formula & symmetry & case & method & magnetic moment [μB per atom] \\
\hline
PtVSi & #194 & (0001) in-plane biaxial strain of +1.5% & GGA-PBEsol & 0.1 \\